DFT results

CuO₂ (Cmcm), under 10 GPa; r2SCAN+D3(BJ); first-shell Cu bond distance (max.) 1.999 Å; (V − V_0)/V_0 -5.718 %
NiCuZn₂ (Pmmm), -1.2% (010) biaxial strain; PBE; first-shell Cu bond distance (max.) 2.684 Å; strain component in the direction normal to (010) 2.177 %
Cu₂FeSnS₄ (Fmm2), +1.5% (100) biaxial strain; LDA; first-shell Cu bond distance (max.) 2.263 Å; strain component in the direction normal to (100) -1.458 %
PtAgCuAl (Pmmm), under 3 GPa; PBEsol; first-shell Cu bond distance (max.) 2.797 Å; (V − V_0)/V_0 -1.702 %